* In<sub>3</sub>AlGa<sub>2</sub>As<sub>3</sub>Sb<sub>3</sub> (P31m): PBEsol formation energy per atom -0.09 eV/atom
* CaH<sub>2</sub>(1 1 0) surface (Fm-3m), 17.1 Å film: r2SCAN theoretical VBM–CBM gap 0.89 eV
* As<sub>2</sub>Se<sub>3</sub> (C2/m), freestanding sheet, 2 layers: r2SCAN+D3(BJ) theoretical VBM–CBM gap 0.92 eV [expt.: bulk As2Se3 (amorphous): optical gap = 1.8 eV (bulk glass)]
* AlBAsSb (R3m): SevenNet-0 (machine-learned potential) (remark: doubtful: it relaxed to a cell whose proportions differ from the given one's by over 8%) incompressibility 70 GPa
* 4H-SiC (P6<sub>3</sub>mc), neutral Si antisite on the C site (SiC) (site 2 of 2), 32-atom cell: HSE06@PBE theoretical maximum gap around the Fermi energy 1.356 eV, theoretical E<sub>gap</sub> (HOMO-LUMO) 1.356 eV [expt.: undoped SiC (4H, P63mc): band gap = 3.23 eV (approximate)]
* wurtzite ZnSe(10-10) surface, 10.5 Å film: PBEsol+D3(BJ) ionisation energy 5.72 eV [expt.: ZnSe (F-43m): ionisation energy = 6.82 eV (vacuum-cleaved surface)]
* In<sub>4</sub>PAsSb<sub>2</sub> (R3m), neutral P antisite on the As site (PAs), 32-atom cell, from the pure elements: MACE-MPA-0 (machine-learned potential) E<sub>f</sub> 0.12 eV
* MgGe<sub>3</sub>O<sub>4</sub> (P2<sub>1</sub>/m): PBEsol theoretical VBM–CBM gap 1.14 eV
* BiSb<sub>3</sub>Te<sub>6</sub> (Pm), freestanding sheet, 1 layer: PBE+D3(BJ) ⟨d<sub>NN</sub>⟩ 3.020 angstrom, separation of the outermost nuclei along the surface normal 7.475 angstrom, cell parameter a 4.261 angstrom, unit cell dimension b 7.401 angstrom
* ordered PbS<sub>0.5</sub>Se<sub>0.5</sub>(1 1 0) surface (P4/mmm), 6.0 Å film: PBE (remark: doubtful: it includes the strain energy of another functional's geometry) γ<sub>surf</sub> 0.11 J m-2
* 2H-PbI<sub>2</sub>, neutral interstitial Cu (Cu<sub>i</sub>), under -3% of biaxial strain in the (0001) plane, 27-atom cell: rev-vdW-DF2 maximum atomic displacement in the host lattice 0.391 angstrom
* Hf<sub>6</sub>NbN<sub>7</sub> (R-3m): r2SCAN near-Fermi-level density of states (DOS, window half-width ≈ 0.4 eV) 0.298 states/eV per atom
* ZrAlN<sub>2</sub> (P-3m1): PBEsol near-Fermi-level density of states (DOS, window half-width ≈ 0.4 eV) 0.243 states/eV per atom
* AuSn<sub>2</sub> (Pbca), substitutional In on the Sn site (InSn) (site 1 of 2), 1 in 16: PBE substitution energy 0.04 eV
* CsGaS<sub>2</sub>-mC16(0 0 1) surface, 13.8 Å film: SCAN ionisation energy 5.48 eV
* TiPbS2Se2 (P3m1): rev-vdW-DF2 cell parameter a 3.683 angstrom, cell parameter along the c axis 11.88 angstrom